First-principles data

We ran r2SCAN on LaPtCrO6 [P-31c] (remark: has imaginary modes) and found that its minimum phonon frequency (negative if imaginary) is -26 cm-1.
We ran r2SCAN on K₄BaU₃O₁₂ [Im3̄m] (remark: has imaginary modes) and found that its minimum phonon frequency (negative if imaginary) is -76 cm-1 and its maximum phonon frequency is 844 cm-1.
We ran r²SCAN+rVV10 on stannite Ag₂CdSnSe₄ (remark: has imaginary modes) and found that its minimum phonon frequency (negative if imaginary) is -13 cm-1.
We ran r2SCAN on Sr4O(SeO3)Se2 [Pm] (remark: has imaginary modes) and found that its minimum phonon frequency (negative if imaginary) is -20 cm-1, its maximum phonon frequency is 772 cm-1 and its highest LO phonon frequency at Γ is 732 cm-1.